compound	case	theory	remark	isotropic ¹¹B hyperfine coupling constant [MHz]	dipolar hyperfine coupling T of ¹¹B (A∥ = a_iso + 2T) [MHz]	CQ(¹¹B) [MHz]	spin density integrated over the atom's Voronoi cell [electrons]
h-BN	vacancy–Be defect pair (V_{N}–Be_{B}), at the measured lattice, charge +1, spin 1/2, about Cs symmetry, nucleus: B with 3 N at 1.43 to 1.48 Å, 2.38 Å from the atom with the most spin, mean of 2 alike	PBEsol on HSE06 geometries	this charge is never the stable one	9.88	1.50	3.29	0.011